Computed values

r²SCAN + spin-orbit coupling predicts that hexagonal HoInMg (space group P-62m, #189) (remark: The undoped crystal's own electrons and holes change the coefficient by 10 μV/K or more up to 10²⁰ per cm³ at 300 K, up to 10²¹ at 600 K and up to 10²¹ at 900 K, and the second set's often at heavier doping and lower temperature too. Those values, of which some even have their sign reversed, hang on the overlap, and on giving electrons and holes the same relaxation time. r2SCAN can close a real gap. In the DFT code and without spin-orbit coupling, HSE06 gives these bands no gap) has an intrinsic σ/τ at room temperature of 67 ×10¹⁸ per Ω m s, an intrinsic σ/τ at 600 K of 67 ×10¹⁸ per Ω m s and an intrinsic σ/τ at 900 K of 69 ×10¹⁸ per Ω m s.